At the harmonic transition-state theory on RPBE//rev-vdW-DF2 level, SiH4* → SiH3* + H* on Mo(110) already carrying 2.7 × 10¹⁴ N(CH3)2/cm² (1.12 nm² cell) shows a log10 of the reverse rate coefficient in s⁻¹ per surface site at 300 °C, for unit coverages of the reacting species of 8.7 and a common logarithm of the reaction probability per surface collision from the gas phase at 300 °C, layer blocking not included of 0.0.
At the r2SCAN+rVV10 level, the reaction Si-O + NH3 → Si-NH2 + H-O of one molecule with one Si-O bond in vitreous La2Si2O7 (at one 1.64 Å bond picked for a low product, with the attacked Si bonded to 4 O, and the leaving O to 1 Si and 2 La at angles of 86° and 165° to the bond, with the molecule beside it, before it reacts) (remark: a learned potential made the glass; other bonds change too) shows a leaving-group distance d(Si–O_lg) at the attacked Si of 1.63 Å, a d(Si–N) between the attacked atom and the N from the molecule of 5.20 Å, a distance of the transferred hydrogen atom from the molecule's nitrogen atom of 1.02 Å and a leaving O–transferred H separation of 4.39 Å.
According to DD-r2SCAN, the sulfur–bismuth complex (S_Si–Bi_Si) in c-silicon (net spin 0 μB at charge +1 and 1 μB at charge 0) (remark: it has rearranged away from the named sites; such values missed their lab check) has a vertical emission energy for radiative electron capture at charge state +1 of 0.14 eV, a vertical excitation energy from the defect level to the CBM, initial charge state 0 of 0.22 eV, a vertical luminescence energy for valence-band hole capture, initial defect charge 0 of 0.93 eV and a vertical excitation energy from the VBM to the defect level, initial charge state +1 of 1.01 eV.
According to r2SCAN meta-GGA, β-Ga2O3 (C2/m) containing Ti_Ga defects at 6.3×10²⁰ cm⁻³ (1.67% of all Ga sites) (periodic array of neutral dopants, site beside 6 O, at the undoped r2SCAN lattice, no spin-orbit coupling) (remark: the same calculation in HSE06 missed its lab check; dopant states pin the Fermi level, so the carrier count is an estimate) has a computed energy gap change due to doping, between the band edges of host character of 0.058 eV.
According to RPBE, S substituting for Si at the coincidence interface of tetragonal MoSi2(110) with TiN(001) (one solute atom per 1.06 nm², matched at 6:12 surface cells, rotated by 1.7°, TiN strained by 2.7% and -3.8%) (remark: the same calculation in r2SCAN missed its lab check; an idealized interface, with no sites tried inside the TiN) has a ΔW_sep per solute atom (Rice-Wang), solute on the MoSi2 fracture surface, negative for embrittlement of -1.12 eV.
At the HSE06-D3(BJ)//r2SCAN+rVV10 level, the etch step (*Ge)(*Si)Ge(OH)2 + H2O(g) + H2O(g) → (*Ge)Ge(OH)3 + *SiH + H2O(g) (H2O breaking the Ge-Si back bond, with a second H2O as the proton's relay; once the site has reacted with 1 H2O) on Si0.5Ge0.5(100)-2×1 with one H saturating the dangling bond of each dimer atom (at the Ge that starts bonded to O at 1.79, O at 1.80, Si at 2.40 and Ge at 2.44 Å, whose 2.40 Å bond breaks, 1.22 nm² cell) (remark: not checked against measurements; one random arrangement of the alloy) shows a coadsorption energy E_coads of both reactant molecules (negative = bound) of -1.01 eV, an E_rxn (non-interacting products minus non-interacting reactants) of 0.14 eV, an energy of reaction from infinitely separated reactants to surface-bound products prior to desorption of -0.09 eV and an energy required to desorb the volatile reaction product of 0.23 eV.
At the r2SCAN+rVV10 level, tetragonal (P42/nmc) Hf0.5Zr0.5O2 with Ba on 6.25% of the cation sites and W on 6.25% of the cation sites (stress-free, one quasi-random Hf14Zr14Ba2W2O64 cell) (remark: the tetragonal cell is distorted, and is tetragonal only on average) shows an average effective coordination number of W of 4.7, an average bond distance of W to its bonded neighbors of 1.863 Å, an average effective coordination number of O of 3.0 and an average bond distance of O to its bonded neighbors of 2.116 Å.
According to rev-vdW-DF2, an ordered monolayer of the phosphonic acid C6H6F9O3P (R-PO(OH)2 → RPO3H* + ½ H2, R = 1H,1H,2H,2H-perfluorohexyl) on pristine Ir(111) (3.14 molecules per nm², 2 per cell) has a N_gauche in the tails of 0 per cell, an average number of bonds to the surface of 2 per molecule and a mean bond length between adsorbate O and surface Ir of 2.16 Å.
According to binary-encounter-Bethe (BEB) theory on G0W0 levels//ωB97X-D3(BJ), gaseous P(NH2)(OtBu)2 (name: aminobis(tert-butoxy)phosphine) (remark: this method missed its lab check) has a peak electron-impact TICS of 33.2 Å².
According to DD-PBE0 on HSE06 geometries, the aluminum–aluminum complex (Al_Zr–Al_Zr) in monoclinic zirconia (charge -1, spin 1/2, about C1 symmetry, nucleus: Al with 4 O at 1.84 to 1.88 Å, part of the defect, 2.65 Å from the atom with the most spin) (remark: this charge is never the stable one; the isotropic part lacks core polarization) has an a_iso(²⁷Al) of -11.8 MHz and a b(²⁷Al) = (A_∥ − A_iso)/2 of 0.37 MHz.
At the rev-vdW-DF2 level, Ru(EtCp)2 adsorbed on bare Pd(111) (coverage 0.95 per nm², intact) (remark: partly dissociated, with a bond stretched by over 18%) shows a shortest Ru(adsorbate)-Pd(surface) bond length of 2.52 Å.
At the PBEsol ΔSCF on HSE06 geometries level, an O atom (bonded to 2 Si at 1.61 to 1.67 Å with an angle of 131°; 3.4 Å from the defect's centre; 2.7 Å into the amorphous SiO2 from the interface) at an O vacancy with added 2 F (charge 0; 0.1 Å into the amorphous SiO2 from the interface) in a stack of monoclinic HfO2(001) on amorphous SiO2 (remark: atoms' shifts narrowly missed their lab check; one small model of the interface; atoms move off their sites) shows an O 1s core-level shift relative to the same atom in the defect-free structure of -0.03 eV, a contribution of initial-state effects to the oxygen 1s XPS shift compared with the same atom without the defect of -0.15 eV and a final-state component of the O 1s CLS vs. the same atom in the defect-free cell of 0.12 eV.
According to DFT-LDA, tetragonal (P42/nmc) Hf0.5Zr0.5O2:Ba with Ba at a cation-site fraction of 3.12% and compensating V_O at an O-site fraction of 1.56% (clamped to the polar phase's (111) plane at -3% biaxial strain, in its own lowest orientation, one quasi-random Zr16Hf15BaO63 cell) (remark: the same calculation in r2SCAN+rVV10 missed its lab check; the tetragonal cell is distorted, and is tetragonal only on average) has an energy difference from the polar Pca2_1 film, E − E_film(Pca2_1) of -27.4 meV per formula unit.
At the DFT-LDA level, (In, H) co-doped anatase TiO2 (1 In_Ti + 1 H_i in 16 f.u.) (lowest arrangement found, stress-free, space group Pm, the ideal anatase cell's axes a ≤ b) (remark: not checked against measurements; includes local shifts around the defects) shows an average polar shift of Ti in the a direction of 0.013 Å, an avg. Ti polar shift ∥ b of 0.000 Å and an avg. Ti polar shift ∥ c of 0.000 Å.
According to HSE06 + one-dimensional multiphonon theory, osmium incorporated on the gallium sublattice (Os_Ga) in zinc-blende gallium phosphide (net spin 2 μB at charge -1 and 3 μB at charge -2) (remark: the spin is unsure; such values missed their lab check badly, and real capture can be far faster) has a direct multiphonon electron capture cross-section at 300 K, charge state -1 of 5.2e-17 cm², a direct multiphonon electron capture cross-section at 150 K, charge state -1 of 1.1e-17 cm², a direct multiphonon electron capture cross-section at 450 K, charge state -1 of 1e-16 cm², a direct multiphonon electron capture coefficient at 300 K for the defect in charge state -1 of 9.8e-10 cm³/s and an E_a of the electron capture cross section around 300 K, defect initially in charge state -1 of 0.05 eV.
At the PBEsol on HSE06 geometries level, Be on Ga's site next to Fe on Ga's site in beta-Ga2O3 [C2/m] (charge -1, spin 5/2, on the Ga site with 4 O at a mean 1.84 Å and the Ga site with 6 O at a mean 2.00 Å, about C1 symmetry, nucleus: O with 3 Ga at 1.86 to 2.08 Å and 1 Fe at 2.07 Å, 2.07 Å from the atom with the most spin) shows an isotropic ¹⁷O hyperfine constant A_iso of -10.2 MHz, a ¹⁷O anisotropic HFCC A_aniso (A∥ = A_iso + 2A_aniso) of -2.89 MHz, a C_Q(¹⁷O) of -2.55 MHz and a Voronoi spin population of the atom of 0.097 electrons.
At the DD-r2SCAN level, chromium incorporated on the aluminum sublattice (Cr_Al) in rhombohedral lanthanum aluminate [R-3c] (in its lowest form at each charge) (remark: rough, as the host's stress is far from linear; the supercell may bias an open shell's anisotropy; not checked against measurements) shows a dΔE_f/dε for (001) in-plane biaxial strain (positive in tension), q = +1, ε_F = 0 at the VBM of -42 meV/%, a strain sensitivity of the defect formation energy under [100] uniaxial tensile stress, signed minimum over orientations (q = +1, Fermi level at VBM) of -15 meV/% and a maximum strain derivative of the defect formation energy over orientations, uniaxial tension along [100], charge state +1, Fermi level at the VBM of -3 meV/%.
According to BEEF-vdW on rev-vdW-DF2 geometries, an ordered monolayer of the phosphonic acid C6H6F9O3P (R-PO(OH)2 → RPO3H* + ½ H2, R = 1H,1H,2H,2H-perfluorohexyl) on bare Rh(111) (2.68 molecules per nm², 1 per cell) (remark: not checked against measurements) has an average reaction energy per adsorbate (uncoated surface and gas as reference, negative = favourable) of -1.37 eV and a substrate workfunction (WF) before SAM deposition of 5.36 eV.
At the rev-vdW-DF2 with spin-orbit coupling level, an AbbA BccB bilayer of GaSe-type Ga2SeTe with an Te/Te interface, atomic planes Se-Ga-Ga-Te-Te-Ga-Ga-Se from the bottom (sites lettered from the bottom, anions in capitals) (remark: not checked against measurements) shows an interlayer electrostatic potential difference (top minus bottom, averaged over each layer's atoms) of -38.9 mV.
According to r2SCAN ΔSCF on r2SCAN+rVV10 geometries, a C atom (bonded to 3 H and Al; C-Al 1.98 Å; one of 2 alike) of intact adsorbed Al2Me6 on hydroxylated α-Al2O3(0001), with 15.3 bridging OH per nm² (coverage 0.73 per nm²) (remark: not checked against measurements; partly dissociated, with a bond stretched by over 18%) has a core-level C 1s binding-energy shift (relative to C bonded to 3 H and Al in gaseous Al2Me6) of -1.56 eV, an initial-state part of the C 1s shift (relative to C bonded to 3 H and Al in gaseous Al2Me6) of -0.72 eV and a final-state (screening) part of the C 1s shift (relative to C bonded to 3 H and Al in gaseous Al2Me6) of -0.84 eV.
At the HSE06 hybrid DFT level, chromium incorporated on the titanium sublattice (Cr_Ti) in rutile (titanium dioxide) (charge -1, spin 3/2, about D2h symmetry, nucleus: Cr with 6 O at 1.98 to 2.00 Å, part of the defect and with the most spin) (remark: transition-metal guests' couplings missed their lab check; the orbital term is left out, and may be large) shows a ⁵³Cr A-tensor principal component of smallest magnitude of 28.8 MHz, an intermediate-magnitude principal value of the ⁵³Cr hyperfine tensor of 30.5 MHz, a strongest principal component of the chromium-53 hyperfine interaction of 32.4 MHz and a core spin-polarisation contribution to the ⁵³Cr Fermi contact term of 54.7 MHz.
At the ωB97M-V//ωB97X-D3(BJ) level, the gas-phase dissociation CoCp(CO)(SMe2)⁺ → CoCp(CO) + Me2S⁺ (remark: not checked against measurements; the double hybrid and the other functionals disagree) shows an E_diss at 0 K of 3.39 eV.
At the r2SCAN meta-GGA level, an N vacancy with added H near the interface of Si3N4 on the polar faces of GaN (5.1 Å into the amorphous Si3N4 from interface 1, the Ga face, (0001), of GaN against Si3N4) (remark: one site in one model; includes a wider rearrangement of the stack; the passivant doesn't stay bonded at the defect; its rebonding leaves an atom further out short of a bond; its depth differs with its charge; not checked against measurements) shows an E_B for H relative to H_i 1.8 Å into a-Si3N4 (E_F at GaN midgap, E_B > 0 bound) of -0.36 eV and a H binding energy (positive if bound) relative to interstitial H 1.8 Å into amorphous Si3N4, Fermi level at the CBM of GaN of 0.04 eV.
According to r2SCAN+rVV10, polar orthorhombic (Pca21) HfO2 with Ba on 6.25% of the cation sites and compensating vacancies on 3.12% of the O sites ((001) film at -2% biaxial strain, one quasi-random Hf30Ba2O62 cell, single domain, axis 1 the long one and 3 along the polarization as counted from fluorite) (remark: not checked against measurements) has an elastic constant C44 of 96 GPa, an elastic constant C55 of 95 GPa and an elastic constant C66 of 129 GPa.